r2SCAN+rVV10 gives Zn substituting for Al in Al6Ge5 (R-3c) (1 in 24) a ΔE_sub of 0.42 eV. rVV10 gives an I_Te center (6-fold site) in As2 Ge1 Te4 (#166) (sublattice concentration 1/16) a ΔE_sub of -0.36 eV. r²SCAN gives a Sb_Te center (next to 3 Cd and 1 Zn) in Cd5 Te6 Zn1 (#23) (sublattice concentration 1/12) (remark: doubtful: it includes the strain energy of another functional's geometry) a ΔE_sub of 1.53 eV. MACE-MPA-0 (machine-learned potential) predicts that a Cd_Al center in Al2 Ga1 In3 N6 (#5) (sublattice concentration 1/8) has a ΔE_sub of 4.38 eV. GGA-PBEsol predicts that Pd substituting for Ge in D019 Fe3Ge (P63/mmc) (1 in 6) has a ΔE_sub of 0.80 eV. r²SCAN gives a vanadium-on-Ti substitution in Pt1 Ti3 (#223) (sublattice concentration 1/24) a ΔE_sub of 0.16 eV. HSE predicts that a vanadium-on-Ti substitution in Al9 Nb1 Ti2 (#139) (sublattice concentration 1/8) (remark: doubtful: it includes the strain energy of another functional's geometry) has a ΔE_sub of 0.43 eV. r2SCAN+D3(BJ)-ATM gives a Tl_In center in Ag2 B1 In1 Se4 (#82) (sublattice concentration 1/4) (remark: doubtful: it includes the strain energy of another functional's geometry) a ΔE_sub of 1.11 eV. r²SCAN predicts that In substituting for Ge in Cu2GeS3 (Imm2) (1 in 5) has a ΔE_sub of -0.90 eV. MS0 predicts that a Se_P center in Ba2 P2 Sc1 (#15) (sublattice concentration 1/12) (remark: doubtful: it includes the strain energy of another functional's geometry) has a ΔE_sub of -0.39 eV. r2SCAN+SOC gives Nb substituting for Zr in YZrN2 (R-3m) (1 in 7) (remark: doubtful: it includes the strain energy of another functional's geometry) a ΔE_sub of 1.70 eV. GGA-PBEsol predicts that a K_Ba center in Al7 Ba2 Zn1 (#115) (sublattice concentration 1/8) (remark: doubtful) has a ΔE_sub of 1.75 eV. DFT-LDA predicts that a Ga_B center (site 4 of 4) in B4 Nb3 Ti1 (#25) (sublattice concentration 1/16) (remark: doubtful: it includes the strain energy of another functional's geometry) has a ΔE_sub of 2.28 eV. SCAN+rVV10 predicts that a Ga_B center (6-fold site) in B3 Ru2 (#194) (sublattice concentration 1/24) (remark: doubtful: it includes the strain energy of another functional's geometry) has a ΔE_sub of 2.11 eV. r2SCAN+rVV10 predicts that Y substituting for Mo in MoO3-II (P21/m) (1 in 8) (remark: doubtful) has a ΔE_sub of 1.82 eV. PET-OMat-S (machine-learned potential) gives a Hg_Ga center in B2 Ga1 In1 Nb4 (#187) (sublattice concentration 1/4) a ΔE_sub of 1.16 eV. HSE gives a Cu_Ag center in Ag1 Pd5 Y2 (#139) (sublattice concentration 1/4) (remark: doubtful: it includes the strain energy of another functional's geometry) a ΔE_sub of 0.04 eV. DFT-LDA gives a Pb_Bi center (site 2 of 4) in Bi8 La4 Ni3 (#115) (sublattice concentration 1/16) (remark: doubtful: it includes the strain energy of another functional's geometry) a ΔE_sub of 0.41 eV. r²SCAN predicts that S substituting for P in rock-salt InP (Fm-3m) (1 in 16) has a ΔE_sub of -1.62 eV. HSE predicts that Sr substituting for K in Rb3KAg2Sb2 (Pm) (1 in 4) (remark: doubtful) has a ΔE_sub of 0.40 eV. r2SCAN+rVV10 predicts that a Zn-for-B substitution (site 1 of 2) in triclinic ordered In₀.₅Al₁.₅BAs₃ (P1, No. 1) (1/8 substitution) (remark: doubtful: it includes the strain energy of another functional's geometry) has a ΔE_sub of -1.92 eV. DFT-LDA gives a Cd_Ga center in Ga1 Ge1 Sn1 Y2 (#11) (sublattice concentration 1/6) (remark: doubtful: it includes the strain energy of another functional's geometry) a ΔE_sub of 1.04 eV. HSE predicts that Zn substituting for Ga (site 4 of 9) in Ir2Ga9 (Pc) (1 in 36) (remark: doubtful: it includes the strain energy of another functional's geometry) has a ΔE_sub of 0.18 eV. GGA-PBEsol predicts that a Ba_Sr center in ordered Sr0.125Ca0.875 (#225) (sublattice concentration 1/4) has a ΔE_sub of 0.08 eV.